First-principles data

crystal & symmetry & functional & remark & net spin moment [μB/atom] \\
\hline
MnP-type cobalt monophosphide & - & revTPSS & - & 0.00 \\
titanium(II) bromide & P3̄m1, trigonal & r2SCAN+U+rVV10 & in its own antiferromagnetic order & 0.00 \\
ZrAu2 & I4/mmm & HSE06 & in its own antiferromagnetic order & 0.00 \\
half-Heusler niobium iron antimonide & - & optB86b-vdW & - & 0.00 \\
W5Si3-type pentavanadium trisilicide & - & r2SCAN & - & 0.00 \\
MnB4 & P21/c & optB86b-vdW & - & 0.00 \\
NaYbP2S6 & P-1 & optB88-vdW & - & 0.09 \\
Eu1 Ge1 S4 Zn1 & Fddd, orthorhombic & RPBE & in its own antiferromagnetic order & 0.00 \\
Cr2 K3 P3 S12 & P2₁/c, monoclinic & optB88-vdW & it relaxed far from the starting structure; in its own antiferromagnetic order & 0.00 \\
Al1 Sc2 & P6₃/mmc, hexagonal & HSE06 & in its own antiferromagnetic order & 0.00 \\
Ti4O7 & P-1 & PBEsol & - & 0.06 \\
pyrophanite (MnTiO3) & R-3 & rev-vdW-DF2 & in its own antiferromagnetic order & 0.00 \\